We ran GGA-PBEsol on GeSiO4 (Cmmm) and found that its E_form is -2.2 eV atom⁻¹. We ran r²SCAN on Ir3PtGe4 (P4/mmm) and found that its E_form is 0.1 eV atom⁻¹. We ran r²SCAN on Ba3SSe2 (P-3m1) and found that its conduction-band effective mass is 0.43 mₑ. We ran GGA-PBEsol on BaInP (P3m1) and found that its bulk modulus is 38 GPa. We ran GGA-PBEsol on MnFe7 (Fm-3m) (remark: doubtful) and found that its bulk modulus is 233 GPa. When Au5Pt3 (P4/mmm) is calculated with DFT-LDA, the DOS near EF (about ±0.2 eV) is 0.534 states/eV per atom. We ran r²SCAN on HfZr2SiO8 (P-42m) (same cell size and shape as HfZr2TiO8) (remark: without LO-TO splitting) and found that its highest phonon wavenumber at q = 0 (without LO–TO splitting) is 801 cm^-1. When ScAl5N6 (P31m) is calculated with GGA-PBEsol, the single-crystal elastic constant C33 is 274.6 GPa, the single-crystal elastic constant C44 is 101.9 GPa, the VRH Poisson's ratio is 0.283, the longitudinal sound velocity vl (polycrystalline) is 9.767 km/s, the polycrystalline transverse sound velocity is 5.370 km/s and the θD^el is 801.5 K. When Ag2InSnSb2 (R3m) (-2.25% uniaxial deformation along [0001]) is calculated with GGA-PBEsol, the V/N is 25 Å^3/atom. When SmGaSe2 (Pm) is calculated with MACE-MPA-0 (machine-learned potential), the V/N is 24 Å^3/atom. When Ga2S2Se (Imm2) is calculated with HSE, the calculated bandgap is 1.7 eV. We ran Stillinger-Weber (force field) on Hg3S2Te (Imm2) and found that its V/N is 28 Å^3/atom. When PdIn2 (I4/mcm) (+1.6% biaxial strain parallel to (100), zero out-of-plane strain) is calculated with r²SCAN (remark: without LO-TO splitting), the highest phonon wavenumber at q = 0 (without LO–TO splitting) is 180 cm^-1. When ordered Si0.5Ge0.5 (R-3m) is calculated with GLLB-SC, the calculated minimum direct band gap is 0.885 eV. We ran revTPSS on GeSi2 (Imma) (-1% uniaxial deformation along [010]) and found that its total energy per atom referenced to zero strain is 1.005 meV atom⁻¹ and its tension-positive uniaxial stress is -1.516 GPa. We ran GGA-PBEsol on Zr2WTi3 (R-3m) and found that its single-crystal elastic constant C33 is 212.9 GPa, its single-crystal elastic constant C44 is 26.96 GPa, its direction-averaged ωp is 3.179 eV, its in-plane Drude plasma frequency is 3.135 eV, its Drude plasma frequency for light polarized along c is 3.266 eV and its ⟨ρλ⟩ (orientational average) is 11.06 10⁻¹⁶ Ω m².